Crystal & Space group & Method & net magnetic moment μ [Bohr magnetons per atom] \\
\hline
Sc$_4$Co$_2$PtZn & R$\bar{3}$m & DFT-r2SCAN & 0.0 \\
Na$_2$Mn$_2$OSe$_2$ & I4/mmm & DFT-r2SCAN & 0.0 \\
Pa$_6$PS$_5$ & C2/m & DFT-r2SCAN & 0.2 \\
EuMnPO & Pmc2$_1$ & DFT-r2SCAN & 0.0 \\
Ba$_2$ZnNpS$_5$ & Cmc2$_1$ & r²SCAN+rVV10 & 0.0 \\
V$_6$Cr$_5$Al & Immm & DFT-r2SCAN & 0.1 \\
CeMnCl6 & C2/m & r²SCAN+U+rVV10 & 0.6 \\
TaVFe2Sb2 & Pm & DFT-r2SCAN & 0.0 \\
LaCeH$_2$S$_2$ & P$\bar{6}$m2 & DFT-r2SCAN & 0.2 \\
USr₂Li₃S₆ & C2/m & DFT-r2SCAN & 0.0 \\
BaCoO$_2$Br & Cmcm & r²SCAN+U & 0.0 \\
Y$_7$Co$_2$Bi$_2$ & Imm2 & DFT-r2SCAN & 0.0 \\
C$_{10}$H$_8$Br$_2$CuI$_2$N$_2$ & C2/c & r²SCAN+rVV10 & 0.0 \\
Hf$_2$ZrPd$_3$ & Cmmm & DFT-r2SCAN & 0.0 \\
Cu$_3$Co$_3$Te$_8$ & R$\bar{3}$m & DFT-r2SCAN & 0.0 \\
LaYZr$_2$ & P4mm & DFT-r2SCAN & 0.0 \\
Ce$_3$Rh$_2$Si$_2$ & Pbcm & DFT-r2SCAN & 0.0 \\
SrCoF$_4$ & Ama2 & r²SCAN+U & 0.0 \\
Na$_2$Ba$_6$Mn$_2$Ta$_2$O$_{17}$ & P$\bar{3}$m1 & r²SCAN+U & 0.1 \\
Ba$_2$CaYCo$_8$O$_{14}$ & P1 & r²SCAN+U & 0.0 \\
Sr5ZnGa2 & I4/mcm & DFT-r2SCAN & 0.1 \\
CsNaPuF$_6$ & P$\bar{3}$1c & r²SCAN+U & 0.4 \\
GdBiO4 & C2/c & DFT-r2SCAN & 0.0 \\
NaLi$_2$TcO$_4$ & I$\bar{4}$2m & DFT-r2SCAN & 0.0 \\
GdY$_3$Fe$_4$O$_{12}$ & Pm & r²SCAN+U & 0.3 \\
Li$_3$CeSc$_2$Te$_6$ & C2/m & r²SCAN+rVV10 & 0.0 \\
NiRh2Pd2 & P-3m1 & DFT-r2SCAN & 0.7 \\
C$_8$H$_{16}$CuN$_2$O$_5$ & Pmmn & r²SCAN+rVV10 & 0.0 \\
Mg$_{14}$CoZn & Amm2 & DFT-r2SCAN & 0.1 \\
Mn$_{10}$Ge$_3$Si$_3$ & P$\bar{6}$2m & DFT-r2SCAN & 1.8 \\
Ba$_2$HgF$_8$ & Immm & DFT-r2SCAN & 0.0 \\
CsNa$_2$Pu$_2$Br$_7$ & I4/mmm & r²SCAN+rVV10 & 1.0 \\